With hybrid DFT (HSE06), we obtain for an O monovacancy paired with an O monovacancy (V(O)–V(O)) in hexagonal La2O3 (charge -2, spin 1, on the O site with 6 La at a mean 2.73 Å and the O site with 4 La at a mean 2.39 Å, about Cs symmetry, nucleus: La with 6 O at 2.41 to 3.05 Å, with the most spin) (remark: hardly checked against measurements for such a metal; the orbital term is left out, and may be large; the isotropic part lacks core polarization) an isotropic ¹³⁹La hyperfine coupling a of 165 MHz and an axial ¹³⁹La hyperfine coupling b (A∥ = a + 2b) of 7.48 MHz.